DFT results

formula, case, method, remark, "log₁₀ of the first-order rate constant for reaction from the adsorbed state, in s⁻¹, at 100 °C", "log₁₀ of the first-order rate constant for reaction from the adsorbed state, in s⁻¹, at 200 °C", "log₁₀ of the first-order rate constant for reaction from the adsorbed state, in s⁻¹, at 300 °C", "log₁₀ of the first-order rate constant for reaction from the adsorbed state, in s⁻¹, at 400 °C"
"OH-terminated α-cristobalite SiO₂(101), 4.9 single SiOH/nm²", "reaction O-AlEt2* + O3 → O-AlEt(CH2CH2-OOOH)* (oxidant's insertion; following O-H* + AlEt3 → O-AlEt2* + C2H6; the grafted Al is bonded to one O and one OH of the surface), 1.63 nm² surface cell", transition-state theory on RPBE//r2SCAN+rVV10, not checked against measurements; a higher saddle may lie on the way; a lower path may exist; a spin crossing wasn't calculated; a structure isn't fully relaxed; an electron probably moves on adsorption; its electronic state is in doubt; one determinant describes ozone poorly; the surface has already gained unpaired spins, 4.2, 5.7, 6.7, 7.4